formula  symmetry  functional  rigidity modulus [GPa]  Young's modulus [GPa]  observed
cubic lithium scandium fluoride Li5ScF8  #212  r2SCAN  26  67  -
hexagonal lanthanum zirconium nitride LaZr2N3  #194  r2SCAN  132  325  -
orthorhombic lanthanum copper palladium sulfide La2CuPd5S8  #47  PBEsol  37  100  -
tetragonal cesium strontium ruthenium arsenide CsSrRu4As4  #123  r2SCAN  32  83  -
tetragonal Ti2BeGe3Te  #129  r2SCAN  42  101  -
Hf2TiN3  I4/mmm  r2SCAN  170  422  -
rhombohedral bismuth selenide BiSe  #160  LDA  16  44  -
rhombohedral sodium strontium lead chloride NaSr3Pb3Cl13  #146  r2SCAN  7  19  -
cubic scandium titanium carbide Sc6Ti21C26  #225  r2SCAN  159  387  -
orthorhombic yttrium tin antimonide Y2SnSb  #63  r2SCAN  37  92  -
cubic niobium iridium silicide NbIrSi  #216  r2SCAN  92  242  -
monoclinic gadolinium indium oxide GdIn31O48  #3  r2SCAN  63  169  -
trigonal intermetallic Ti5Re3Pt  #156  LDA  106  277  -
tetragonal silver lead magnesium sulfide Ag2PbMgS4  #82  r2SCAN  13  37  -
trigonal nickel copper tin antimonide Ni2Cu5Sn4Sb4  #164  r2SCAN  32  85  -
rhombohedral actinium aluminum fluoride AcAlF6  #148  r2SCAN  52  128  -
Ba4Ti6O13N  Fmm2  r2SCAN  83  209  -
L12 ZrAl3  #221  r2SCAN  75  184  ZrAl3 (phase not stated): Young's modulus 196 GPa (phase of the measured sample not explicitly stated)
LiBeAl3Si33C36  Cm  r2SCAN  193  447  -
Ni16Pt16Ge6Si24BAs  P1  r2SCAN  77  202  -
triclinic Na2PdPtCuAg  #2  r2SCAN  40  104  -
triclinic Ni4In2RhRuO12  #1  r2SCAN  80  210  -
hexagonal Pd3Pt3GeSb2  #189  LDA  16  47  -
trigonal aluminum molybdenum oxide Al4Mo2O9  #165  r2SCAN+U  127  324  -